Simulation summary

r2SCAN+SOC predicts that Pb3CdSeTe3 [Amm2, orthorhombic] has a calculated lowest direct bandgap of 0.455 eV.